Relaxed structures from a DFT study of these cases:
- N on O's site with added H near the interface of amorphous HfO2 on amorphous InGa3Zn2O8
- N on O's site near the interface of amorphous HfO2 on amorphous InGa3Zn2O8

They can include metastable forms and reference structures, such as a clean host or a free molecule. Learned potentials proposed many of the starting structures, and made any amorphous part.

A periodic cell (Ga30HHf40In10NO159Zn20, charge +5, net moment 1 μB), relaxed in r2SCAN:
261
Lattice="11 0 0 0 11 0 0 0 25.96" pbc="T T T"
O 6.365 8.229 0.006
Ga 0.856 4.869 0.221
O 0.582 1.34 0.472
Ga 1.828 9.254 0.574
O 4.533 5.646 0.692
O 0.666 7.849 0.749
O 4.434 10.886 0.666
Zn 4.832 1.822 0.926
O 3.487 8.387 0.924
O 10.233 5.758 0.98
In 9.672 2.365 1.071
O 7.633 9.88 1.391
O 1.831 5.515 1.711
O 7.248 5.773 1.664
Zn 7.256 0.78 1.783
Zn 7.133 7.853 1.81
In 9.752 9.792 1.907
O 0.974 10.262 1.904
Zn 5.752 4.51 2.045
O 3.204 1.911 2.082
O 6.2 2.554 2.135
Ga 4.598 9.697 2.117
Ga 1.413 1.258 2.174
Ga 0.451 6.743 2.322
O 9.152 7.75 2.309
Zn 2.712 3.788 2.373
O 9.326 0.804 2.495
Ga 8.928 5.408 2.546
In 3.449 6.753 2.451
O 0.829 3.083 2.572
O 8.865 3.557 2.571
O 5.314 7.997 2.823
O 5.804 10.994 3.071
O 1.643 7.811 3.237
O 4.188 4.76 3.296
O 3.357 10.108 3.409
Zn 4.091 0.972 3.644
O 10.588 5.686 3.605
Zn 7.503 2.74 3.653
Ga 1.524 9.643 3.668
O 1.173 0.651 4.015
Ga 0.416 4.087 4.094
O 10.279 9.583 4.111
O 8.104 5.971 4.225
In 10.081 0.779 4.495
In 9.064 7.829 4.46
Ga 6.763 10.534 4.546
O 3.625 6.909 4.69
Ga 5.513 7.74 4.692
O 7.127 8.758 4.74
O 8.018 0.888 4.987
O 10.382 2.867 5.043
O 6.528 3.474 5.088
O 1.905 4.621 5.128
Ga 3.744 5.037 5.113
O 3.672 1.822 5.259
Ga 7.236 5.072 5.534
O 1.745 9.425 5.567
O 5.802 6.211 5.713
Ga 2.805 8.003 5.926
In 1.97 0.896 5.996
O 5.919 0.083 6.09
Zn 5.053 2.708 6.186
O 4.606 8.566 6.343
O 9.859 7.678 6.385
Zn 10.983 9.242 6.384
O 10.79 0.223 6.512
Ga 7.509 0.96 6.83
Ga 10.578 3.041 6.848
O 4.042 4.388 6.895
Zn 1.755 5.083 7.094
O 10.849 4.793 7.249
O 8.131 5.037 7.166
Ga 4.763 10.212 7.174
O 1.25 2.396 7.311
Ga 9.617 6.146 7.349
O 2.111 7.119 7.365
Zn 5.547 7.07 7.418
O 3.091 10.889 7.521
O 9.152 2.099 7.614
O 6.348 2.21 7.585
O 8.308 10.573 7.874
Ga 9.995 0.356 8.232
O 7.111 7.521 8.398
O 0.41 9.705 8.518
In 7.778 3.488 8.581
O 5.723 10.253 8.748
Ga 4.3 4.482 8.83
Ga 7.427 9.239 8.932
Zn 1.998 2.198 9
O 4.507 6.427 8.964
Ga 2.205 10.151 8.983
O 9.979 6.669 9.081
Ga 2.712 7.123 9.14
Zn 5.561 1.333 9.225
O 2.324 5.171 9.166
O 3.931 2.683 9.314
Ga 10.62 8.351 9.515
O 6.142 4.462 9.646
O 3.427 8.894 9.573
O 7.309 1.841 10.008
O 2.211 0.58 10.114
O 10.065 0.768 10.055
O 9.03 9.088 10.118
In 6.317 6.549 10.224
O 1.186 7.678 10.326
O 8.872 4.053 10.431
O 0.882 2.848 10.568
Ga 9.494 5.783 10.629
Ga 4.868 9.764 10.566
Ga 1.587 4.511 10.727
O 6.463 8.777 10.711
O 5.046 0.539 10.978
Ga 8.452 0.774 10.954
Zn 0.65 0.522 11.233
Zn 7.159 3.367 11.299
In 3.657 1.979 11.4
O 8.127 6.716 11.369
O 3.267 4.141 11.504
O 0.085 5.317 11.514
Ga 8.088 8.636 11.759
In 10.242 3.054 11.968
O 5.102 6.484 11.965
H 3.673 8.373 12.117
Ga 1.054 8.033 12.17
O 0.926 9.835 12.19
O 4.2 9.152 12.345
O 8.237 10.494 12.254
O 8.409 2.008 12.427
Ga 3.729 5.489 12.596
O 2.266 6.75 12.911
O 0.121 1.398 13.017
N 6.205 3.647 12.963
O 2.923 1.048 13.077
O 10.532 7.478 13.077
Zn 5.708 7.743 13.248
O 5.176 2.938 13.403
O 1.308 3.906 13.381
O 7.474 8.371 13.515
O 9.599 4.281 13.594
Hf 0.133 5.609 13.671
Zn 3.201 10.235 13.718
Zn 0.057 10.413 13.746
Hf 8.06 0.618 14.017
O 6.769 4.262 14.032
Hf 1.688 2.165 14.174
O 3.953 5.377 14.422
O 1.925 8.855 14.58
Zn 8.752 7.688 14.671
O 9.51 10.638 14.904
Hf 2.922 7.15 15.016
O 4.87 7.865 14.998
O 6.527 0.07 15.155
O 8.798 2.169 15.248
O 1.084 0.252 15.342
Hf 8.557 4.232 15.341
O 9.617 6.093 15.258
O 1.279 5.893 15.365
O 3.456 2.517 15.454
Hf 5.087 4.069 15.468
O 4.09 10.374 15.468
O 0.758 2.69 15.978
Hf 5.828 9.267 16.115
Hf 10.349 1.185 16.238
O 6.855 5.221 16.234
Hf 4.824 1.014 16.333
O 7.644 8.273 16.386
Hf 1.306 9.531 16.511
O 6.042 2.619 16.601
O 10.739 8.063 16.747
Hf 10.976 6.024 16.912
O 2.551 7.796 16.863
O 9.746 4.352 17.013
Hf 2.353 3.167 17.23
O 4.131 4.395 17.213
O 10.636 10.504 17.452
O 5.297 7.975 17.742
O 5.563 10.706 17.714
Hf 6.694 6.512 17.762
Hf 9.135 8.861 17.813
O 2.515 10.201 17.927
O 3.834 1.848 17.97
O 9.718 1.847 18.007
O 1.427 4.796 17.957
O 8.137 10.514 18.318
O 1.398 2.094 18.619
Hf 5.402 3.345 18.668
O 8.338 7.119 18.673
Hf 3.417 8.241 18.667
Hf 10.415 3.587 18.914
O 10.659 5.973 18.945
O 6.054 5.198 19.053
O 1.497 7.852 19.282
Hf 9.861 0.322 19.411
Hf 2.769 0.652 19.436
Hf 6.517 0.196 19.599
O 6.915 2.316 19.608
O 3.596 6.417 19.576
O 9.98 9.074 19.641
O 8.803 4.413 19.814
Hf 1.574 5.848 19.94
O 4.701 0.975 20.186
O 3.448 9.594 20.185
O 0.804 10.968 20.214
O 4.317 3.555 20.317
O 9.969 2.132 20.476
O 0.686 4.044 20.483
Hf 9.36 6.315 20.473
O 8.285 0.217 20.73
Hf 0.783 8.998 20.791
O 6.222 9.736 21.01
O 2.44 1.753 21.213
Hf 4.547 5.384 21.228
Hf 7.783 3.32 21.319
O 0.206 6.873 21.348
O 8.159 7.628 21.401
Hf 0.596 2.296 21.644
O 6.542 4.901 21.747
O 2.528 5.681 21.743
Hf 4.301 2.047 22.035
O 5.263 7.194 21.98
Hf 4.412 9.11 21.962
Hf 8.157 9.604 21.987
O 10.29 9.556 22.127
O 8.953 5.245 22.224
O 2.266 8.507 22.196
O 6.324 2.192 22.42
O 4.262 0.018 22.602
O 4.185 4.018 22.855
Hf 7.172 6.581 22.891
O 8.764 2.72 23.002
O 0.52 3.472 23.23
Hf 1.609 6.812 23.163
O 0.463 0.932 23.306
O 7.211 8.617 23.546
O 8.68 10.721 23.676
Hf 9.646 4.349 23.956
Hf 10.696 10.187 23.974
O 3.203 1.752 24.128
O 0.29 8.216 24.053
O 4.286 8.92 24.075
Hf 7.172 2.09 24.386
O 5.816 5.887 24.414
O 3.12 6.338 24.392
O 0.297 5.78 24.528
O 8.596 6.332 24.523
O 6.086 0.264 24.643
Hf 3.924 10.868 24.625
Hf 1.291 2.187 24.753
Hf 4.148 4.414 24.81
O 1.9 10.296 25.024
O 8.064 3.8 25.141
Hf 7.463 9.906 25.246
O 5.463 2.95 25.335
Hf 4.659 7.404 25.372
Hf 10.15 7.319 25.468
O 10.686 3.477 25.589
O 2.345 3.826 25.586
O 9.592 9.344 25.649
Zn 7.225 5.414 25.762
O 8.179 1.169 25.94

A periodic cell (Ga30HHf40In10NO159Zn20, charge +6), relaxed in r2SCAN:
261
Lattice="11 0 0 0 11 0 0 0 25.96" pbc="T T T"
O 6.39 8.259 0.028
Ga 0.886 4.876 0.228
O 0.605 1.345 0.474
Ga 1.862 9.281 0.588
O 4.561 5.662 0.715
O 4.453 10.895 0.664
O 0.692 7.88 0.761
Zn 4.87 1.824 0.947
O 3.515 8.404 0.943
O 10.268 5.778 0.972
In 9.705 2.384 1.083
O 7.679 9.899 1.404
O 1.86 5.534 1.714
O 7.268 5.801 1.679
Zn 7.299 0.801 1.806
Zn 7.159 7.883 1.838
In 9.79 9.805 1.918
O 1.011 10.282 1.925
O 3.225 1.922 2.076
Zn 5.777 4.53 2.069
Ga 4.603 9.717 2.135
Ga 1.44 1.263 2.177
O 6.225 2.577 2.17
Ga 0.484 6.77 2.325
O 9.181 7.762 2.332
Zn 2.736 3.797 2.351
O 9.366 0.826 2.505
In 3.476 6.769 2.479
O 0.85 3.095 2.566
O 8.896 3.599 2.565
Ga 8.951 5.454 2.556
O 5.329 8.017 2.853
O 5.821 0.01 3.062
O 4.192 4.762 3.316
O 1.678 7.83 3.253
O 3.373 10.142 3.438
Zn 4.126 1.006 3.648
O 10.614 5.717 3.601
Zn 7.548 2.791 3.672
Ga 1.537 9.66 3.707
O 1.194 0.683 4.032
Ga 0.413 4.105 4.07
O 10.317 9.61 4.112
O 8.14 6.009 4.243
In 10.105 0.793 4.518
In 9.106 7.86 4.489
Ga 6.772 10.549 4.542
O 3.648 6.899 4.726
Ga 5.545 7.757 4.72
O 7.158 8.786 4.752
O 8.026 0.919 4.956
O 10.365 2.915 5.042
Ga 3.694 5.025 5.119
O 3.696 1.95 5.212
O 6.638 3.512 5.16
O 1.862 4.648 5.164
Ga 7.295 5.141 5.584
O 1.75 9.423 5.607
O 5.867 6.271 5.768
Ga 2.815 8.002 5.945
In 2.012 1.002 5.972
O 5.916 0.103 6.085
Zn 5.088 2.783 6.173
O 9.852 7.737 6.437
O 4.611 8.584 6.361
O 10.856 0.259 6.543
Zn 0.015 9.261 6.487
Ga 7.501 1.019 6.777
Ga 10.562 3.143 6.837
O 4.072 4.444 6.904
Zn 1.706 5.15 7.11
Ga 4.79 10.216 7.204
O 1.249 2.501 7.26
O 8.149 5.141 7.25
O 10.813 4.864 7.384
O 2.121 7.129 7.397
Ga 9.631 6.275 7.501
Zn 5.485 7.086 7.459
O 3.133 10.989 7.494
O 6.339 2.229 7.586
O 9.151 2.154 7.581
O 8.35 10.614 7.756
Ga 9.99 0.429 8.213
O 7.098 7.561 8.412
In 7.777 3.516 8.542
O 0.365 9.746 8.622
Ga 4.25 4.502 8.839
Ga 7.49 9.293 8.772
O 5.801 10.209 8.767
Zn 1.952 2.246 8.946
Ga 2.185 10.192 8.883
O 4.492 6.441 9.06
Zn 5.549 1.297 9.192
O 2.313 5.186 9.187
O 10.033 6.862 9.226
Ga 2.663 7.162 9.2
O 3.9 2.687 9.255
O 3.426 8.939 9.386
O 6.136 4.473 9.68
Ga 10.666 8.553 9.897
O 9.968 0.853 10.043
O 7.272 1.857 9.976
O 2.143 0.58 10.069
O 8.862 9.198 10.146
In 6.347 6.561 10.185
O 8.859 4.099 10.419
O 1.286 7.7 10.504
O 0.914 2.842 10.565
Ga 4.695 9.698 10.634
Ga 1.595 4.513 10.739
Ga 9.524 5.831 10.663
O 4.97 0.502 10.902
Ga 8.357 0.762 10.946
O 6.199 8.589 10.947
Zn 0.576 0.524 11.154
Zn 7.107 3.405 11.187
In 3.519 1.899 11.263
O 8.11 6.714 11.399
O 3.318 4.096 11.477
O 0.066 5.227 11.554
Ga 7.935 8.659 11.755
In 10.169 3.055 11.903
O 0.279 9.691 11.876
O 5.274 6.199 12.22
O 3.92 9.106 12.268
O 7.993 10.532 12.258
O 8.291 2.023 12.434
Ga 1.211 8.126 12.4
Ga 3.627 5.312 12.74
H 5.99 5.87 12.784
O 0.063 1.412 12.91
O 2.235 6.534 12.95
O 2.897 1.047 13.02
N 6.21 3.478 12.984
Zn 5.474 8.188 13.018
O 10.582 7.395 13.151
O 5.276 2.732 13.28
O 1.412 3.858 13.422
O 7.401 8.315 13.531
O 9.636 4.208 13.65
Zn 3.284 10.232 13.642
Zn 10.759 10.455 13.554
Hf 0.198 5.534 13.704
Hf 7.834 0.633 14.008
O 6.69 4.13 13.962
Hf 1.641 2.073 14.156
O 1.838 8.721 14.272
Zn 8.893 7.624 14.426
O 4.045 5.327 14.527
O 9.279 10.644 14.841
O 4.836 8.03 14.911
Hf 2.962 7.143 14.951
O 0.84 0.179 15.12
O 6.218 10.941 15.052
O 8.623 2.151 15.264
O 9.646 6.061 15.288
O 3.417 2.517 15.447
Hf 8.609 4.221 15.417
O 1.341 5.862 15.41
O 3.425 10.489 15.558
Hf 5.013 3.98 15.727
O 0.701 2.558 15.985
Hf 6.013 9.076 16.147
Hf 10.212 1.12 16.192
Hf 4.672 0.82 16.321
O 6.852 5.098 16.25
O 7.744 8.183 16.359
Hf 1.409 9.618 16.368
O 5.924 2.447 16.662
O 10.837 8.063 16.719
O 2.626 7.885 16.752
Hf 0.014 6.032 16.917
O 9.775 4.317 17.026
Hf 2.261 3.072 17.246
O 4.07 4.276 17.38
O 10.652 10.491 17.379
O 5.347 7.777 17.695
O 5.508 10.514 17.655
Hf 9.208 8.788 17.784
O 3.716 1.712 17.944
Hf 6.709 6.302 17.884
O 9.689 1.819 17.989
O 1.412 4.73 17.966
O 2.407 10.158 17.986
O 8.15 10.44 18.246
Hf 3.433 8.231 18.626
O 1.331 2.052 18.674
O 8.347 7.06 18.685
Hf 5.3 3.038 18.835
Hf 10.433 3.546 18.931
O 10.693 5.972 18.947
O 6.04 4.963 19.099
O 1.56 7.805 19.277
Hf 9.914 0.292 19.371
Hf 2.755 0.582 19.473
Hf 6.581 0.104 19.569
O 6.988 2.234 19.636
O 3.643 6.404 19.561
O 10.029 9.029 19.602
O 8.826 4.396 19.818
Hf 1.617 5.811 19.946
O 4.777 1.067 20.061
O 3.557 9.597 20.133
O 0.812 10.922 20.24
O 4.225 3.53 20.411
O 9.996 2.086 20.468
O 0.695 4.027 20.501
Hf 9.395 6.295 20.486
O 8.339 0.134 20.67
Hf 0.781 8.941 20.786
O 6.251 9.726 21.004
O 2.463 1.688 21.231
Hf 4.585 5.385 21.227
Hf 7.797 3.316 21.327
O 0.243 6.856 21.349
O 8.196 7.617 21.409
Hf 0.617 2.265 21.647
O 2.568 5.682 21.747
O 6.566 4.901 21.764
O 5.294 7.192 21.983
Hf 4.431 9.095 21.964
Hf 8.187 9.587 22.007
Hf 4.299 2.076 22.096
O 10.307 9.519 22.13
O 8.98 5.236 22.229
O 2.313 8.502 22.155
O 6.33 2.2 22.428
O 4.301 0.016 22.572
O 4.224 4.04 22.896
Hf 7.203 6.579 22.911
O 8.784 2.715 22.998
O 0.546 3.454 23.229
Hf 1.661 6.811 23.176
O 0.487 0.924 23.313
O 7.234 8.613 23.56
O 8.712 10.72 23.673
Hf 9.681 4.345 23.956
Hf 10.728 10.181 23.973
O 3.236 1.754 24.097
O 0.358 8.223 24.057
O 4.309 8.922 24.076
Hf 7.195 2.099 24.396
O 5.854 5.907 24.442
O 3.157 6.351 24.411
O 0.339 5.779 24.518
O 8.637 6.339 24.524
O 6.115 0.266 24.64
Hf 3.965 10.87 24.617
Hf 1.321 2.187 24.759
Hf 4.188 4.435 24.849
O 1.938 10.316 25.03
O 8.092 3.811 25.136
Hf 7.499 9.919 25.262
O 5.49 2.951 25.353
Hf 4.695 7.423 25.398
Hf 10.197 7.322 25.463
O 10.72 3.484 25.59
O 2.379 3.822 25.598
O 9.625 9.344 25.642
Zn 7.276 5.427 25.782
O 8.202 1.181 25.948

A periodic cell (Ga30HHf40In10NO159Zn20, charge +4), relaxed in r2SCAN:
261
Lattice="11 0 0 0 11 0 0 0 25.96" pbc="T T T"
O 6.377 8.247 0.018
Ga 0.884 4.88 0.189
O 0.611 1.363 0.483
Ga 1.855 9.292 0.585
O 4.555 5.667 0.718
O 4.446 10.896 0.661
O 0.652 7.917 0.771
Zn 4.863 1.827 0.928
O 3.507 8.406 0.939
O 10.271 5.794 0.96
In 9.705 2.385 1.08
O 7.669 9.905 1.382
O 1.861 5.538 1.678
O 7.258 5.797 1.677
Zn 7.295 0.804 1.789
Zn 7.141 7.887 1.831
In 9.778 9.791 1.907
O 1.015 10.292 1.934
Zn 5.754 4.531 2.04
O 3.225 1.926 2.077
Ga 4.592 9.727 2.137
Ga 1.44 1.264 2.184
O 6.217 2.582 2.163
Zn 2.724 3.803 2.328
Ga 0.499 6.764 2.304
O 9.133 7.755 2.352
O 9.364 0.822 2.503
In 3.489 6.766 2.477
O 0.853 3.096 2.59
O 8.899 3.614 2.558
Ga 8.945 5.477 2.558
O 5.325 8.028 2.866
O 5.82 0.019 3.066
O 1.697 7.822 3.236
O 4.17 4.759 3.318
O 3.367 10.155 3.447
O 10.623 5.728 3.587
Zn 4.129 1.022 3.657
Zn 7.538 2.827 3.663
Ga 1.529 9.65 3.716
O 1.191 0.688 4.046
Ga 0.4 4.112 4.084
O 10.318 9.604 4.087
O 8.159 5.994 4.274
In 10.102 0.788 4.525
In 9.104 7.863 4.51
Ga 6.77 10.572 4.554
O 3.666 6.888 4.742
Ga 5.555 7.764 4.739
O 7.161 8.808 4.758
O 8.03 0.935 4.967
O 10.345 2.929 5.057
Ga 3.668 5.008 5.126
O 3.695 1.989 5.211
O 6.637 3.527 5.164
O 1.837 4.664 5.188
Ga 7.312 5.141 5.634
O 1.728 9.381 5.606
O 5.918 6.312 5.809
In 2.003 1.048 5.974
Ga 2.831 7.995 5.961
O 5.906 0.144 6.085
Zn 5.094 2.801 6.203
O 4.621 8.597 6.365
O 9.832 7.746 6.466
O 10.86 0.255 6.551
Zn 0.029 9.245 6.56
Ga 7.507 1.061 6.791
Ga 10.52 3.19 6.856
O 4.082 4.464 6.908
Zn 1.696 5.169 7.148
Ga 4.795 10.233 7.208
O 1.216 2.533 7.253
O 8.147 5.127 7.312
O 10.797 4.905 7.408
O 2.132 7.141 7.419
Zn 5.516 7.109 7.502
O 3.119 10.986 7.461
O 9.134 2.179 7.612
O 6.349 2.256 7.613
Ga 9.598 6.311 7.578
O 8.351 10.633 7.746
Ga 9.983 0.451 8.215
O 7.134 7.561 8.455
O 0.358 9.743 8.646
In 7.757 3.53 8.685
Ga 7.5 9.309 8.782
O 5.819 10.221 8.754
Zn 1.944 2.276 8.929
Ga 4.269 4.512 8.872
Ga 2.183 10.194 8.863
O 4.511 6.469 9.083
Zn 5.548 1.302 9.202
O 3.892 2.679 9.218
O 2.345 5.189 9.197
Ga 2.688 7.173 9.225
O 10.05 6.923 9.286
O 3.443 8.963 9.362
O 6.09 4.471 9.74
O 2.12 0.583 10.036
O 9.961 0.89 10.039
Ga 10.679 8.616 10.017
O 7.222 1.895 10.053
O 8.832 9.284 10.175
In 6.365 6.535 10.254
O 8.824 4.15 10.482
O 1.346 7.717 10.526
O 0.967 2.863 10.553
Ga 9.543 5.86 10.714
Ga 4.671 9.686 10.666
Ga 1.661 4.529 10.779
O 4.932 0.492 10.881
Ga 8.35 0.776 10.956
O 6.165 8.574 10.965
Zn 0.578 0.503 11.143
In 3.489 1.898 11.238
O 8.144 6.789 11.421
Zn 6.961 3.307 11.475
O 3.384 4.079 11.466
O 0.112 5.224 11.534
Ga 7.885 8.733 11.775
O 0.211 9.642 11.828
In 10.191 3.058 11.853
O 5.357 6.149 12.309
O 3.903 9.066 12.279
O 7.869 10.597 12.275
O 8.358 2.056 12.407
Ga 1.283 8.103 12.421
O 0.1 1.4 12.85
Ga 3.755 5.18 12.83
H 6.053 5.746 12.874
O 2.92 0.996 12.981
O 2.318 6.458 12.954
Zn 5.472 8.111 13.039
O 10.643 7.343 13.1
N 5.924 3.45 13.234
O 1.487 3.814 13.391
O 7.416 8.32 13.55
Zn 10.615 10.492 13.495
O 9.722 4.193 13.61
Hf 0.279 5.489 13.687
Zn 3.298 10.198 13.667
Hf 7.681 0.815 13.996
O 6.003 2.236 13.989
O 6.774 4.378 14.031
Hf 1.677 2.022 14.142
O 1.856 8.683 14.235
Zn 8.942 7.547 14.266
O 4.038 5.315 14.637
O 9.204 10.766 14.805
O 4.831 8.036 14.92
Hf 2.989 7.095 14.963
O 0.797 0.142 15.054
O 6.203 10.85 15.111
O 9.677 6.067 15.236
O 8.645 2.22 15.281
Hf 8.595 4.252 15.325
O 3.455 2.461 15.374
O 1.361 5.825 15.415
Hf 5.229 3.846 15.47
O 3.359 10.495 15.577
O 0.75 2.53 15.954
Hf 10.202 1.127 16.137
Hf 6.019 9.059 16.17
Hf 4.689 0.821 16.265
Hf 1.39 9.619 16.337
O 6.904 5.03 16.383
O 7.705 8.108 16.428
O 2.598 7.891 16.739
O 10.818 8.06 16.701
O 5.946 2.385 16.778
Hf 0.014 6.023 16.895
O 9.807 4.332 16.995
Hf 2.349 3.121 17.171
O 4.166 4.217 17.239
O 10.622 10.492 17.347
O 5.309 7.766 17.709
O 5.455 10.488 17.673
Hf 9.191 8.774 17.763
O 3.695 1.699 17.903
Hf 6.696 6.312 17.894
O 9.691 1.821 17.961
O 1.445 4.749 17.956
O 2.348 10.154 17.99
O 8.121 10.427 18.227
O 1.351 2.123 18.648
Hf 3.416 8.253 18.597
Hf 5.297 3.113 18.712
O 8.34 7.057 18.718
Hf 10.462 3.541 18.869
O 10.697 5.973 18.93
O 5.969 5.033 19.18
Hf 9.874 0.295 19.332
O 1.542 7.803 19.264
Hf 2.715 0.623 19.421
Hf 6.532 0.119 19.529
O 3.623 6.417 19.526
O 6.955 2.248 19.621
O 10.018 9.036 19.586
O 8.834 4.39 19.799
Hf 1.618 5.809 19.916
O 4.735 1.04 20.057
O 3.503 9.593 20.136
O 0.771 10.952 20.212
O 9.967 2.091 20.441
O 4.19 3.507 20.353
O 0.676 4.034 20.498
Hf 9.399 6.282 20.462
O 8.304 0.139 20.648
Hf 0.783 8.962 20.742
O 6.228 9.718 20.969
Hf 4.614 5.364 21.13
O 2.432 1.669 21.232
Hf 7.801 3.281 21.273
O 0.247 6.862 21.338
O 8.195 7.61 21.405
Hf 0.592 2.268 21.615
O 2.59 5.686 21.714
O 6.58 4.878 21.755
Hf 4.419 9.09 21.933
Hf 4.299 2.064 22.017
O 5.291 7.178 21.953
Hf 8.166 9.583 21.967
O 10.294 9.515 22.107
O 8.989 5.249 22.227
O 2.295 8.509 22.152
O 6.327 2.176 22.414
O 4.297 0.008 22.563
O 4.231 4.019 22.849
Hf 7.188 6.568 22.881
O 8.783 2.704 22.974
Hf 1.657 6.809 23.124
O 0.535 3.443 23.218
O 0.465 0.92 23.306
O 7.204 8.618 23.533
O 8.69 10.713 23.649
Hf 9.673 4.335 23.924
Hf 10.704 10.175 23.941
O 0.359 8.224 24.047
O 3.224 1.748 24.094
O 4.296 8.917 24.063
Hf 7.187 2.101 24.368
O 5.836 5.901 24.43
O 3.144 6.34 24.394
O 0.331 5.78 24.492
O 8.617 6.359 24.519
O 6.108 0.267 24.643
Hf 3.961 10.872 24.598
Hf 1.314 2.175 24.741
Hf 4.18 4.426 24.785
O 1.934 10.326 25.03
O 8.069 3.825 25.094
Hf 7.483 9.903 25.234
O 5.481 2.955 25.341
Hf 10.194 7.319 25.432
Hf 4.674 7.415 25.379
O 10.707 3.489 25.582
O 2.373 3.823 25.568
O 9.604 9.339 25.622
Zn 7.269 5.439 25.77
O 8.202 1.203 25.937
